Computed values

Crystal	Symmetry	Case	expt.	Method	Remark	Result
tetragonal MgSiAs2(110) deposited on tetragonal AgGaS2(110)	-	-	-	r2SCAN+rVV10	-	W_sep 1.51 J/m2; shortest interatomic distance across the interface 2.19 Å; interfacial dipole shift -0.309 eV
Fm-3m TaC(100) on F-43m SiC(110)	-	-	-	r2SCAN+rVV10	-	shortest interatomic distance across the interface 1.53 Å; interfacial dipole shift -1.39 eV
Fm-3m Xe(111) on P-3m1 SrMg2Bi2(0001)	-	-	-	r2SCAN+rVV10	-	W_sep 0.155 J/m2; shortest interatomic distance across the interface 3.54 Å; interfacial dipole shift -0.333 eV
tetragonal LiHf3Re2	P4/nmm, #129	-	-	DFT (r2SCAN)	-	theoretical Eg 0.00 eV
orthorhombic Hf3AlN(001) deposited on hexagonal GaN(0001)A, fit 3	-	-	-	r2SCAN+rVV10	-	shortest interatomic distance across the interface 1.99 Å; interfacial dipole shift -1.19 eV
cubic Li2Se(111) deposited on hexagonal GaS(0001)	-	-	-	r2SCAN+rVV10	-	W_sep 0.231 J/m2; shortest interatomic distance across the interface 2.88 Å; interfacial dipole shift 0.00222 eV
monoclinic CdIn3GeN5	P21, #4	-	-	DFT (r2SCAN)	-	elastic modulus (E) 162 GPa
orthorhombic La2MoN3	Immm, #71	-	-	DFT (r2SCAN)	-	ρ_calc 7.26 g/cc; energy relative to the most stable decomposition products 39 meV/atom; atomization energy per atom 5.91 eV per atom; DOS at the Fermi level 0.45 per eV per atom
InAs/AlSb on GaSb(001)	-	-	the interface of AlSb with InAs: conduction band offset = 1.36 eV (AlSb's edge is the higher, 298 K), valence band offset = 0.18 eV (in size, film, strained InAs grown on AlSb, X-ray photoemission spectroscopy)	HSE06 + spin-orbit coupling	-	CBM of the second layer relative to the first layer 1.39 eV; VBM of the first layer relative to the second layer -0.195 eV; theoretical Eg(first layer) 0.263 eV; theoretical Eg(second layer) 1.46 eV
monoclinic Tl3Ga5O12	Cm, #8	-	-	r2SCAN+rVV10	-	magnetization M 0.00 μB per atom
orthorhombic tellurium(VI) oxide	Cmcm, #63	carriers: electrons	-	hybrid DFT (HSE06)	-	minimum eigenvalue of the electron effective mass tensor at the HSE06 level 0.46 m₀; HSE06 electron effective mass along the heaviest direction 0.67 m₀; assured HSE06 electron DOS effective mass 0.57 m₀; HSE06 Fermi surface complexity factor for electrons 1; assured electron complexity factor (HSE06) 1; minimum vertical separation between the two lowest conduction bands near the CBM (HSE06) 2.16 eV
rhombohedral PdCoO2(0001) deposited on tetragonal TiSb2(110)	-	-	-	r2SCAN+rVV10	-	W_sep 4.14 J/m2; shortest interatomic distance across the interface 2.52 Å; interfacial contact potential -0.193 eV
cubic TaN(100) deposited on perovskite GdGaO3(001)	-	-	-	r2SCAN+rVV10	-	shortest interatomic distance across the interface 2.06 Å; interfacial dipole shift -0.218 eV
Ca3CdHf4O12	R3	-	-	DFT (r2SCAN)	-	magnetization M 0.00 μB per atom
cubic CdSe(110) deposited on tetragonal LuPO4(100)	-	-	-	r2SCAN+rVV10	-	W_sep 0.719 J/m2; shortest interatomic distance across the interface 2.34 Å; interfacial dipole shift 0.0196 eV
I4/mmm In(101) on Fm-3m ThO2(111)	-	-	-	r2SCAN+rVV10	-	shortest interatomic distance across the interface 2.27 Å; interfacial dipole shift 0.653 eV
P63/mmc Zr(0001) on P-3m1 HfS2(0001)	-	-	-	r2SCAN+rVV10 with HSE06 band edges	this method failed a lab check: a barrier's change between two metals on one substrate	φBn 0.233 eV; φBp 1.61 eV
AuLa/amorphous ZrO2 gate stack	-	-	-	DFT (r2SCAN)	a learned potential made the glass	electrode work function (WF) after interface cleavage 2.76 eV; unrelaxed W_sep 3.16 J/m2
tetragonal WO3(001) deposited on tetragonal SrWO4(001)	-	-	-	r2SCAN+rVV10	-	W_sep 0.834 J/m2; shortest interatomic distance across the interface 2.08 Å; interfacial dipole shift 0.479 eV
Pnnm Zr2Se(100) on Fm-3m Xe(111)	-	-	-	r2SCAN+rVV10	-	shortest interatomic distance across the interface 3.35 Å; interfacial dipole shift 0.452 eV
tetragonal TiAl(101) deposited on hexagonal Hf(0001)	-	-	-	r2SCAN+rVV10	-	W_sep 3.82 J/m2; shortest interatomic distance across the interface 2.75 Å; interfacial contact potential -0.197 eV
cubic NaBr(100) deposited on cubic RbH(100), fit 2	-	-	-	r2SCAN+rVV10 with HSE06 band edges	-	VBM of the film relative to the substrate -1.95 eV; CBM of the film relative to the substrate -0.512 eV
SiO2(100) (I-42d) deposited on α-Bi2Ti4O11(100)	-	-	-	r2SCAN+rVV10 with HSE06 band edges	-	VBM of the film relative to the substrate -1.92 eV; CBM of the film relative to the substrate 2.35 eV
Mo3Ge deposited on Si(001)	-	-	-	r2SCAN with HSE06 band edges	-	φBn 0.678 eV; φBp 0.441 eV